| compound | symmetry | functional | remark | calculated electronic band gap [eV] |
|---|---|---|---|---|
| monoclinic Rb2TaNiSe4 | C2/c, no. 15 | HSE06 | - | 2.42 |
| orthorhombic ErAlGeO5 | Pbam, no. 55 | HSE06 | 4f levels left out | 5.85 |